According to r²SCAN, the (0001) surface of hexagonal LaH3O3 (P63/m) (7.6 Å film) has an ionization potential of 5.83 eV.
At the MGGAC level, a (100)-oriented In₂S₃ surface (Imm2, #44) (11.8 Å slab) shows an ionization potential of 7.06 eV.
At the r²SCAN level, a (001)-oriented BrI₂La surface (P2₁/m, #11) (7.5 Å slab) shows an ionization potential of 6.81 eV.
According to mBEEF, a (11-20)-oriented AsLi₆Sb surface (P-6m2, #187) (4.5 Å slab) has an ionization potential of 3.63 eV.
According to HLE16, a (001)-oriented PbTe₂ surface (Pa-3, #205) (11.4 Å slab) has an ionization potential of 5.45 eV.
According to rVV10, an ultrathin sheet of PtSSe (Cm, #8) (2L) (remark: doubtful) has an ionization potential of 5.31 eV.
According to HSE12s, a (100)-oriented HgMgS₃Zn surface (Imm2, #44) (7.9 Å slab) has an ionization potential of 6.46 eV.
At the HSE level, a (110)-oriented chalcopyrite-ordered AsGa₂Sb surface (6.3 Å slab) shows an ionization potential of 5.14 eV.
According to r²SCAN+rVV10, a (010)-oriented AsBaF surface (C2/m, #12) (8.9 Å slab) has an ionization potential of 2.53 eV.
At the r²SCAN+D3(BJ) level, a sheet of InSbSTe2 (Pm) (1 layer) (remark: doubtful) shows an ionization potential of 5.63 eV.
At the HSE level, the (110) surface of Ba2MgSeO6 (Fm-3m) (11.2 Å film) shows an ionization potential of 6.38 eV.
At the HSE03 level, a neutral In vacancy (site 8 of 8) in a sheet of In4Se3S (32-atom cell) (remark: doubtful) shows an ionization potential of 6.01 eV.
At the HSE level, a (11-20)-oriented LiSe₂V surface (R3m, #160) (16.8 Å slab) shows an ionization potential of 5.03 eV.
At the sX-LDA level, the (100) surface of LiNbWO6 (P-421m) (7.0 Å film) shows an ionization potential of 9.21 eV.
At the HSE level, a (010)-oriented AgCuGeSe₃ surface (Cc, #9) (18.1 Å slab) shows an ionization potential of 5.52 eV.
According to r²SCAN, a (100)-oriented GaMgNO surface (Pca2₁, #29) (14.0 Å slab) has an ionization potential of 5.14 eV.